Simulation summary

r2SCAN predicts that Mg14CrBi (Amm2) has a theoretical energy gap of 0.00 eV.
r2SCAN predicts that Sc2ZrNbN4 (P2/m) has an intraband plasma frequency of 5.75 eV, a Fermi velocity vF (rms) of 6.74 ×10⁵ m/s, a λ × ρ0 of 10.5 ×10⁻¹⁶ Ω m², a minimum plasma frequency of 4.86 eV, a maximum Drude plasma frequency of 6.34 eV and a ρ × λ (best axis) of 9.06 ×10⁻¹⁶ Ω m².
r²SCAN+rVV10 predicts that Fr4TlBr5 (I4) has an average electron effective mass of 0.83 m_0.
r2SCAN predicts that Zr10Si7 (P-31m) has a Zr 4d partial density of states at the Fermi level per eV per Zr atom of 0.63 and a Si 3p partial density of states at the Fermi level per eV per Si atom of 0.089.
HSE06 predicts that Hg2Tl2Se (R-3m) has a theoretical energy gap of 0.00 eV.
HSE06 predicts that BaSr3Zr4Se12 (Pm) has a theoretical energy gap of 0.81 eV.
r2SCAN predicts that La5Ge3 (I4/mcm) has a shortest Ge–Ge distance of 2.92 angstrom and a distance between the nearest lanthanum and germanium atoms of 3.12 angstrom.
r²SCAN+rVV10 predicts that Ba3Bi6MgSe13 (P21/m) has a distance to the convex hull of 0.0 meV per atom, an atomization energy per atom of 3.64 eV per atom, a calculated density of 6.73 g/cm3 and a formation energy with SOC of -1.013 eV per atom.
r2SCAN gives Sc6PTe3Se2 (C2/m) an average QTAIM atomic volume of Sc of 11.9 Å^3, an average QTAIM atomic volume of P of 29.0 Å^3, an average QTAIM atomic volume of Te of 36.9 Å^3 and an average QTAIM atomic volume of Se of 30.2 Å^3.
r2SCAN gives Sc2MgNi3 (P4/mmm) a scandium electric field gradient (Vzz) of 0.16 ×10²¹ V/m², a Sc-site field-gradient asymmetry parameter of 0.00, an abs(CQ) for Sc of 0.845 MHz, a highest Sc NQR frequency of 0.181 MHz, a magnesium electric field gradient (Vzz) of -0.05 ×10²¹ V/m² and a Mg-site field-gradient asymmetry parameter of 0.00.
r²SCAN+U predicts that Cs2V2O(PO4)2 (P-1) has a distance to the convex hull of 52 meV per atom and a calculated density of 3.62 g/cm3.
r²SCAN+rVV10 predicts that BaAgPuTe3 (Cmcm) has a distance to the convex hull of 0.0 meV per atom, an atomization energy per atom of 4.15 eV per atom, a calculated density of 7.35 g/cm3 and a formation energy with SOC of -1.355 eV per atom.
r2SCAN predicts that BaSrNi4Si2 (P-6m2) has a density of states at the Fermi energy of 0.62 per eV per atom.
r2SCAN gives Ce3B2N4 (Immm) an average Bader charge of Ce of 1.81 e, an average Bader charge of B of 1.20 e and an average Bader charge of N of -1.95 e.
r2SCAN predicts that Hf3Cu4Sn4 (I-42m) has a DOS at the Fermi level (SOC included) of 0.04 per eV per atom.
r²SCAN+rVV10 gives PdSe2 (P21/c) an electron effective mass parallel to the layers of 0.37 m_0, an n-type DOS effective mass of 1.2 m_0, a conduction band effective density of states Nc at 300 K of 3.1e+19 cm^-3, an energy difference between the first and second conduction bands of 0.46 eV, a hole effective mass mh* of 0.77 m_0 and an in-plane hole effective mass of 2.4 m_0.
r2SCAN gives GdCr4Al8 (I4/mmm) a Gd 5d PDOS per atom integrated over occupied states of 2.4, an EF-referenced center of mass of the occupied Gd 5d partial DOS of -2.48 eV, a Gd 4f PDOS per atom integrated over occupied states of 7.0, an EF-referenced center of mass of the occupied Gd 4f partial DOS of -5.36 eV, a Cr 3d PDOS per atom integrated over occupied states of 5.1 and an EF-referenced center of mass of the occupied Cr 3d partial DOS of -2.45 eV.
r2SCAN gives disilver sulfide (Ag2S) (Ama2) an energy separation ΔE to the next valence band of 0.00 eV.
r2SCAN predicts that Ti4CuGaC2 (P-6m2) has a net spin moment of 0.07 μB/atom.
r2SCAN gives MnNi3Ga2 (P4/mmm) a manganese electric field gradient (Vzz) of 1.57 ×10²¹ V/m², a Mn-site field-gradient asymmetry parameter of 0.00, an abs(CQ) for Mn of 12.5 MHz, a highest Mn NQR frequency of 3.75 MHz, a gallium electric field gradient (Vzz) of -1.29 ×10²¹ V/m² and a Ga-site field-gradient asymmetry parameter of 0.00.
r²SCAN + spin-orbit coupling predicts that PbAcO2Cl (I4mm) has a spin-orbit-induced spin splitting in the valence band of 63 meV, a conduction-electron spin splitting of 55 meV and a conduction-band spin-splitting constant α of 0.80 eV Å.
r²SCAN shifted to the HSE06 gap gives RbAcSiO4 (P21/m) an E_onset (direct absorption, α = 1/μm) of 6.27 eV, a theoretical onset energy in excess of the band gap Eg of 0.51 eV, an E_onset (direct absorption, α = 10/μm) of 7.23 eV, an optical absorption coefficient for vertical transitions at a wavelength of 589 nm of 0.00 per μm and a limiting efficiency of a 0.5-micrometre-thick solar cell based on the direct absorption spectrum of 0.0 %.
r²SCAN+rVV10 gives C8H9NO6 (Pc) an electron effective mass along the b axis of 1.4 m_0, an electron effective mass along [100] of 3.4 m_0 and a conduction-band effective mass normal to the (001) plane of 27 m_0.
r2SCAN predicts that Ca4ScIn5 (P4/mmm) has an energy width ΔE of the hyperbolic window of 0.00 eV and an average imaginary part of the interband relative permittivity (800–2500 nm) of 25.
r²SCAN+U gives La2MgMoO6 (P-1) a largest magnetic moment from the spin density integrated over an atomic sphere of 1.07 Bohr magnetons.
r2SCAN predicts that BaMgCuAs2 (I-4m2) has a 450 nm reflectance of 31 %, a 550 nm reflectance of 29 %, a 633 nm reflectance of 29 % and a 650 nm reflectance of 27 %.
r2SCAN predicts that LaAg2Al2 (P4/nmm) has a density of states at the Fermi energy of 0.61 per eV per atom.
r2SCAN predicts that Hf4Co7Si6 (Im-3m) has a net spin moment of 0.05 μB/atom.
r²SCAN+rVV10 predicts that Ba2AtBr3 (P-4m2) has a heat of formation of -2.31 eV per atom.
r²SCAN+rVV10 predicts that SrCuTe2Se4 (I-42m) has an imaginary part of the interband dielectric function at 3 eV of 5.1 and an imaginary part of the interband dielectric function at 5 eV of 7.5.
r²SCAN+rVV10 gives BaSn5Te6 (C2/m) a second-order elastic constant C46 of 24.8 GPa.
r2SCAN gives Ba3Ca4Sn4 (Immm) an average electron effective mass of 0.38 m_0.